DFT results

rhombohedral Zr3TiN4 (space group R-3m) by r2SCAN -> Drude plasma frequency in the a direction 7.0 eV, c-axis plasma frequency 7.1 eV
tetragonal PbTiO3, O 1s level by HSE06 -> binding energy E_B (E_VBM = 0) 527.34 eV
orthorhombic Cd3BeO4 (space group Pmn2_1), hole-type charge carriers by HSE06 + SOC -> (PF/τ)_max (300 K) 13 ×10¹⁰ W/(m K² s), (PF/τ)_max (600 K) 30 ×10¹⁰ W/(m K² s), (PF/τ)_max (900 K) 38 ×10¹⁰ W/(m K² s)
Ag5F7 (space group P-1) by PBEsol+U (remark: has imaginary modes) -> ion-clamped dielectric constant 12.7, refractive index (RI) 3.57, birefringence δ 3.381, optical reflectivity at photon energies below E_g 0.316, α_el 32.9 Å³ per formula unit, highest polar LO phonon frequency 414 cm⁻¹